Calculated properties

a free-standing (101) slab of tetragonal (P42/nmc) Hf₀.₅Zr₀.₅O₂ with 5 cation layers (6 H₂O adsorbed on each side of the slab per 45 Å² cell, Hf and Zr on alternating planes, indexed to a 3.6 × 3.6 × 5.2 Å bulk cell) was studied in LDA on r²SCAN+rVV10 geometries (remark: the same calculation in r2SCAN+rVV10 missed its lab check; the bare film is only metastable), where its adsorption energy per H₂O relative to the bare film (negative if favorable) equals -1.362 eV.
Within r²SCAN on r²SCAN+rVV10 geometries, a free-standing (100) film of 6 cation layers cut from polar orthorhombic (Pca21) ZrO2 (polar axis c, with 1 × (O replaced by 2 Cl) on each face per 26 Å² cell) (remark: not checked against measurements; the bare film is only metastable) is found to have a reaction energy relative to the bare film per O replaced by 2 Cl, consuming HCl and releasing H₂O (negative if favorable) of -0.858 eV.
a free-standing (101) slab of tetragonal (P42/nmc) HfO₂ with 5 cation layers (nitrogen incorporated at both surfaces, 1 × (2 N replacing 3 O) per side in each 45 Å² surface cell, axes of the 3.6 × 3.6 × 5.2 Å cell) was studied in PBEsol on r²SCAN+rVV10 geometries (remark: not checked against measurements; the bare film is only metastable; it may have no barrier to the lower form; only metastable), where its total energy change from the clean film per replacement of 3 O by 2 N, with NH₃ uptake and H₂O release (exothermic if negative) equals 4.600 eV.